Within PBEsol, vacancy-assisted diffusion of substitutional zinc on ruthenium sites in hcp Ru (space group P6_3/mmc) (path: the lowest for long-range travel) (remark: a rival form or path lies close; this method missed its lab check) is found to have a lowest principal value of the saddle's elastic dipole less the ground state's orientation average (positive if it expands the crystal) of -1.7 eV, a middle principal value of the saddle's elastic dipole less the ground state's orientation average (positive if it expands the crystal) of 0.1 eV and a highest principal value of the saddle's elastic dipole less the ground state's orientation average (positive if it expands the crystal) of 12.7 eV.
the reaction Zr(N(CH3)2)(Cp)* → Zr(N(CH3)2)* + (Cp)* on Si-terminated ZrSi2(021) (axes c < a < b) was studied in harmonic transition-state theory on RPBE//rev-vdW-DF2 (remark: the barrier may be too low, as DFT didn't follow the whole path; a much lower path may exist), where its log10 of the forward rate constant in s⁻¹ (200 °C) equals 0.8, its log10 of the forward rate constant in s⁻¹ (300 °C) equals 3.2, its log10 of the forward rate constant in s⁻¹ (400 °C) equals 4.9 and its log10 of the backward rate constant in s⁻¹ (300 °C, per site at unit coverages) equals 7.1.
Within ωB97M-V//ωB97X-D3(BJ), gaseous MoO2Cl(NMe2) (name: chloro(dimethylamido)dioxomolybdenum) (remark: not checked against measurements) is found to have a vertical ionization energy of 9.64 eV, an adiabatic ionization energy of 9.08 eV, a vertical electron affinity of 0.81 eV, an adiabatic electron affinity of 1.80 eV and an anion vertical detachment energy of 2.78 eV.
the reaction Zr(SH)3(g) → Zr(SH)2(g) + SH(g) was studied in CCSD(T)//ωB97X-D3(BJ) (remark: not checked against measurements; a ground state's spin is unsure), where its bond dissociation energy at 0 K equals 4.06 eV.
The reaction OH* + pyrrole → NC4H4* + H2O on amorphous SiO2 surface bearing 4.1 OH groups per nm² (simulation cell cross-section 1.45 nm²) was studied in rev-vdW-DF2//r2SCAN+rVV10 (remark: not checked against measurements; one patch of a glass that a learned potential made; the slab has a lower form), where its reaction energy (from the separated reactants to the adsorbed products) equals 0.50 eV, its reaction energy (from the separated reactants to the separated products) equals 0.58 eV and its desorption energy of the gaseous product equals 0.08 eV.
Within vdW-DF2, H2S adsorbed on bare ZrN(100) (coverage 0.73 per nm², intact) (remark: the same calculation in r2SCAN+rVV10 missed its lab check; the program warned about an electronic state; at best metastable, as a reacted form is lower in r2SCAN+rVV10) is found to have an adsorption energy (negative if bound) of -0.55 eV.
Within PBEsol + transition-state theory with r2SCAN vibrations, the Al_i defect in AuAl2 (space group Fm-3m) (remark: the same calculation in r2SCAN missed its lab check on diffusion in compounds) is found to have a log10 of the defect's own diffusion coefficient in cm²/s at 300 °C of -10.5.
Within BEEF-vdW on rescaled rev-vdW-DF2 geometries, Si/Ti-terminated C54-TiSi2(131) with one Ti atom at 4.6 Å depth replaced by N (indexed with a < b < c, N off-site after relaxation) (remark: the same calculation in rev-vdW-DF2 missed its lab check on pure metals) is found to have a substitution energy (N taken from gaseous NH3 minus 3/2 H2, Ti returned to solid Ti) of 4.46 eV.
Within r2SCAN-D4//ωB97X-D3(BJ), the gas-phase ion-pair formation e⁻ + InCl2(NEtMe) → InCl2⁻ + NEtMe⁺ (rearranged) + e⁻ (remark: not checked against measurements) is found to have a thermochemical threshold energy at 0 K of 4.26 eV.
Within ωB97M-V//r2SCAN+rVV10, the reaction SiH4(g) → SiH3* + H* (dissociative adsorption; SiH3 goes to the As atom and H to the Ga atom) at two bonded surface atoms (bare Ga and bare As) on clean GaAs(111)A-(2×2) surface (periodic surface cell, 1.66 nm²) (remark: not checked against measurements) is found to have an adsorption energy before reaction (negative if bound) of -0.27 eV and a reaction energy (from the separated reactants to the product) of 0.02 eV.
Within r2SCAN, the Ni_i defect in Mo2N (space group I4_1/amd) is found to have a Bader charge of Ni of -0.70 e, a magnetic moment of Ni of 0.0 μB, a relaxation volume of 12.8 Å³, a shortest Ni-Mo distance of 2.24 Å and a shortest Ni-N distance of 2.85 Å.
Within PBEsol, YZnAl (space group P63/mmc) (r2SCAN structure) is found to have a product ρλ of resistivity and mean free path (constant mean free path, along a) of 13.8 ×10⁻¹⁶ Ω m², a product ρλ of resistivity and mean free path (constant mean free path, along c) of 16.0 ×10⁻¹⁶ Ω m² and a product ρλ of resistivity and mean free path (constant mean free path, from the conductivity's mean over directions) of 14.5 ×10⁻¹⁶ Ω m².
Within r2SCAN, an O atom (neighbours Ga at 1.82 Å (which has 4 O), Ga at 1.85 Å (3 O), Zn at 2.03 Å (5 O); 3.08 Å from the defect) at an O vacancy (charge +1; the missing O was bonded to 1 In, 1 Ga and 1 Zn; nearest metals Ga at 1.9 Å, In at 2.1 Å, Zn at 2.2 Å, Ga at 3.6 Å and Ga at 3.7 Å) in amorphous InGaZnO4 (cooled at 3 K/ps) (remark: a learned potential made the glass; this form is never the stable one in HSE06) is found to have a net s spin on the atom (in its PAW sphere) of 0.005 electrons and a net p spin on the atom (in its PAW sphere) of 0.047 electrons.
Within ωB97M-V/SMD//B3LYP-D4, the first intermediate in the aqueous cleavage of the Zn-O bond of Zn(OH)(H2O)2-OZn(OH)(H2O)2 (a cluster model of an oxide of In, Ga, Zn or Sn, such as IGZO or ITO) by oxalic acid (3 further explicit waters, etchant at 1 mol/L, a path on which the metal first binds the new group; at this point: with the bond whole and a new group other than water on the metal) is found to have a Zn-O Wiberg bond order (bond to the leaving group) of 0.17, an intrinsic atomic orbital charge on the central Zn of 1.56 e and an intrinsic atomic orbital charge on the leaving O of -1.10 e.
substitutional OH at the Se site in a freestanding GaSe monolayer was studied in r2SCAN+rVV10 (remark: a lower bound, as the guest's own compounds aren't counted; not checked against measurements), where its formation energy when neutral (Ga-rich, with O from O2 gas and H from H2 gas) equals -1.67 eV and its formation energy when neutral (Se-rich, with O from O2 gas and H from H2 gas) equals -0.41 eV.
Within r2SCAN+rVV10//rev-vdW-DF2, SiFCH3 on W(110) (remark: the same calculation in rev-vdW-DF2 missed its lab check) is found to have a formation energy (against CH4(g), SiH4(g), HF(g) and H2(g)) of -2.50 eV.
Within HSE06 + transition-state theory with r2SCAN prefactors, H interstitial in amorphous Ga-Zn-O (Ga:Zn = 2:1) (S7 (168-atom structural model)) (remark: a learned potential made the glass; the activation energy is too high, to judge by measurements) is found to have a log10 of the defect's diffusivity in cm²/s (charge +1, at 100 °C) of -17.1, a log10 of the defect's diffusivity in cm²/s (charge +1, at 200 °C) of -13.9, a log10 of the defect's diffusivity in cm²/s (charge +1, at 300 °C) of -11.8 and a log10 of the defect's diffusivity in cm²/s (charge +1, at 400 °C) of -10.3.
the cleavage of the Si–Cl bond in SiCl(OH)2-Cl by aqueous HF (1 M etchant, 3 more waters treated explicitly, direct channel with no intermediate adduct, distinct from the lowest-lying path found) was studied in ωB97M-V/SMD//B3LYP-D4 (remark: this method missed its lab check), where its Gibbs energy barrier at 25 °C (largest rise from the reactants or any minimum reached first) equals 50.3 kJ/mol.
BaPtSb (space group P-6m2) (DFT-r2SCAN optimised crystal structure) was studied in r2SCAN (remark: without dispersion, so weakly bound layers or chains may lie too far apart), where its mean Fermi velocity equals 6.84 ×10⁵ m/s.
Within r2SCAN+rVV10 on rescaled PBEsol geometries, the (221) surface of TiN (space group Fm-3m) (unreconstructed, vicinal to N-ended (111), second lowest-energy edge termination in PBEsol at midway chemical potentials, whose least coordinated atom is N with 2 neighbours, with 0.33 more N atoms per period than the crystal and its terraces would have) (remark: not checked against measurements) is found to have a work function of 7.5 eV. Experimentally, TiN (Fm-3m) has a work function of 4.5 eV (approximate value).
Within RPBE//r2SCAN+rVV10, the etch step *TiCl2 + HCl(g) → *TiCl2-Cl + H (on 1 O) (HCl splitting its H-Cl bond) on Cl-terminated rutile TiO2(110) with terminal and bridging chlorine coverages of 2.6 and 2.6 nm⁻², respectively (site with one Ti initially coordinated to four O (1.83, 1.84, 1.96, 2.01 Å) and two Cl (2.47, 2.50 Å), 1.15 nm² surface cell) (remark: not checked against measurements; includes the strain of a crowded layer; sensitive to the slab's thickness) is found to have an adsorption energy before reaction (negative if bound) of 0.17 eV.
Within ωB97M-V/SMD//B3LYP-D4 with no outer waters, the aqueous conversion of [Pb(C3H4N2)(OH)(H2O)2]⁺ (seesaw, singlet, ligand bound by 1 ring N, protonated at ring N) to [Pb(C3H4N2)(OH)]⁺ (bent, singlet, ligand bound by 1 ring N, protonated at ring N) (balanced by liquid water; ligand, in any protonation state: imidazole) (remark: not checked against measurements) is found to have a standard Gibbs energy change at 25 °C of 3.9 kJ/mol.
Within binary-encounter-Bethe (BEB) theory on Hartree-Fock orbitals with an ωB97M-V threshold, gaseous SiO2 (name: silicon dioxide) (remark: not checked against measurements) is found to have a total electron-impact ionization cross section at 200 eV of 4.43 Å², a total electron-impact ionization cross section at 500 eV of 2.73 Å² and a total electron-impact ionization cross section at 1000 eV of 1.69 Å².
gaseous (CF3)2C=CH2 (name: hexafluoroisobutene) was studied in ωB97M-V//ωB97X-D3(BJ), where its C 2p share of the extra electron's orbital in the relaxed anion equals 89 %, its F 2p share of the extra electron's orbital in the relaxed anion equals 6 %, its share of the extra electron's orbital in the relaxed anion that lies outside the free atoms' occupied shells equals 4 % and its root-mean-square radius of the extra electron's orbital in the relaxed anion equals 1.8 Å.
the elementary step TiHCl3* + * → TiCl3* + H* on Al3Ti(110) with Al termination was studied in harmonic transition-state theory on optB88-vdW//rev-vdW-DF2 (remark: the same calculation in rev-vdW-DF2 missed its lab check on barriers), where its log10 of the forward rate constant in s⁻¹ (200 °C) equals 6.1, its log10 of the forward rate constant in s⁻¹ (300 °C) equals 7.4, its log10 of the forward rate constant in s⁻¹ (400 °C) equals 8.4 and its log10 of the backward rate constant in s⁻¹ (300 °C, per site at unit coverages) equals 10.4.
one V atom on a free-standing 1H-MoS2 monolayer with a top-bottom S vacancy pair at the closest possible separation was studied in RPBE on r2SCAN+rVV10 geometries (remark: the same calculation in r2SCAN+rVV10 missed its lab check), where its binding energy (at its deepest site, against the free atom, positive if bound) equals 3.37 eV, its energy relative to the free atom (at the transition state for passing through) equals -0.71 eV, its energy relative to an adatom on the pristine sheet (at its deepest site) equals -1.35 eV and its energy relative to an adatom on the pristine sheet (at the transition state for passing through) equals 1.31 eV.
An In atom (bonded to 6 O; 3.58 Å from the defect) at interstitial H (charge -1; as a hydroxyl; nearest metals In at 2.4 Å, In at 2.6 Å, In at 2.6 Å, In at 2.9 Å and In at 3.0 Å) in amorphous In-Zn-O with In:Zn = 5:1 was studied in LAK on r2SCAN geometries (remark: such values missed their lab check, which had only other elements; a learned potential made the glass; it may ionize in a larger cell; metals trap two of the electrons, and in HSE06 such forms are almost never as stable as charge +1; includes a lasting rearrangement of the glass), where its quadrupole coupling C_Q of ¹¹⁵In equals 139 MHz.
Within harmonic transition-state theory on RPBE//rev-vdW-DF2, bond scission in CH2N* yielding CH2* + N* on Si-terminated HfSi(210) (axes chosen so that b < c < a) is found to have a log10 of the forward rate constant in s⁻¹ (200 °C) of -3.4, a log10 of the forward rate constant in s⁻¹ (300 °C) of -0.4, a log10 of the forward rate constant in s⁻¹ (400 °C) of 1.7 and a log10 of the backward rate constant in s⁻¹ (300 °C, per site at unit coverages) of -4.5.
Within harmonic transition-state theory on optB88-vdW//rev-vdW-DF2, CH2CH2I* dissociation to CH2CHI* + H* at the (111) surface of copper (remark: the same calculation in rev-vdW-DF2 missed its lab check on barriers; only an estimate, as no saddle converged; a reactant or product has no intact minimum) is found to have a log10 of the backward rate constant in s⁻¹ (300 °C, per site at unit coverages) of 5.8.
Within scalar-relativistic PBE0, a neutral Zn atom interacting with a neutral Ba atom in vacuum (lowest potential curve found, separated-atom asymptote set to zero) (remark: not checked against measurements) is found to have an interaction energy (0.7 Å apart) of 773.9 eV, an interaction energy (0.8 Å apart) of 464.3 eV, an interaction energy (0.9 Å apart) of 281.3 eV, an interaction energy (1 Å apart) of 175.7 eV, an interaction energy (1.1 Å apart) of 113.8 eV and an interaction energy (1.2 Å apart) of 75.90 eV.
Within transition-state theory on rev-vdW-DF2//r2SCAN+rVV10, the reaction Hacac → acac* + H* (by O-H scission; Hacac = acetylacetone (enol)) on model native oxide of W: a-WO3, 4.1 OH nm⁻² (1.46 nm² periodic slab, gas held at 10 Pa) (remark: this method missed its lab check on sticking probabilities; from a constrained structure, not a true saddle; one patch of a glass that a learned potential made; the product can fall back, so it assumes a further step that takes 1 s; with estimated vibrations) is found to have a log10 of the net rate per site in s⁻¹, ignoring competing reactions (150 °C) of -2.9, a log10 of the net rate per site in s⁻¹, ignoring competing reactions (250 °C) of -5.2, a log10 of the net rate per site in s⁻¹, ignoring competing reactions (350 °C) of -6.7 and a log10 of the net rate per site in s⁻¹, ignoring competing reactions (450 °C) of -7.8.
Within DD-r2SCAN + one-dimensional multiphonon theory with HSE06 coupling, the Cr_In defect in cubic In2O3 (In site surrounded by 6 O atoms averaging 2.19 Å away, m_tot(q = +1) = 2 μB, m_tot(q = 0) = 3 μB, q = 0 not in its ground-state configuration) (remark: the host also self-traps holes; such values missed their lab check badly, and real capture can be far faster) is found to have a direct multiphonon capture cross-section at 300 K (hole capture at charge 0) of 1.6e-16 cm².